formula  space group  case  theory  remark  result
Nb4InB2P  P-6m2  (11-20) surface, 8.2 Å film  PET-OMAD-S (machine-learned potential)  -  E_surf 2.67 J/m²
Ca-Ag-In compound Ca₃AgIn₂  P4/mmm, tetragonal  (110)-oriented surface, 10.5 Å thin film  vdW-DF3-opt2  doubtful: it includes the strain energy of another functional's geometry  E_surf 0.72 J/m²
CuInSiTe₄  I4̄, tetragonal  S replacing Te, 1 in every 20 substituted  HSE  -  substitution energy E_sub -0.49 eV
Rb₂PdBrCl₂I  Amm2, orthorhombic  -  GGA-PBEsol  -  mean atomic volume 34.5 Å³/atom
Ga₆PAs₄Sb  Pmm2, orthorhombic  Si replacing As (site 3 of 4), 1 in every 8 substituted  PBEsol+D3(BJ)  doubtful: it includes the strain energy of another functional's geometry  substitution energy E_sub 1.35 eV
In₅Al₂Sb₇ (indium aluminum antimonide)  Imm2, orthorhombic  Sn replacing Sb (site 3 of 4), 1 in every 14 substituted  HSE  doubtful: it includes the strain energy of another functional's geometry  substitution energy E_sub 1.14 eV
Ga-Al compound Ga₈Al₃  C2/m, monoclinic  neutral Al vacancy (next to 1 Al and 11 Ga), gallium-rich, 44 atoms/cell  GGA-PBEsol  doubtful  E_f 0.13 eV
LaRhGa  P-62m  (10-10) surface, 18.4 Å film  r2SCAN+SOC  doubtful: it includes the strain energy of another functional's geometry  E_surf 1.12 J/m²
L12 TiIr3  Pm-3m  Y substituting for Ti, 1 in 8  GGA-PBEsol  -  substitution energy E_sub 1.64 eV
BeZn₃Se₂S₂  Cmm2, orthorhombic  -  AM05+U  -  effective mass of electrons 0.24 m_0
Sc₃PdAl₃Si₂ (scandium palladium aluminum silicide)  P6̄2m, hexagonal  (101̄0)-oriented surface, 17.1 Å thin film  WC  -  average DOS within approximately ±0.2 eV of the Fermi level 0.392 states/eV per atom
GeSi₁₃  C2, monoclinic  neutral H interstitial, germanium-rich, 56 atoms/cell  LDA  doubtful: it includes the strain energy of another functional's geometry  E_f 1.13 eV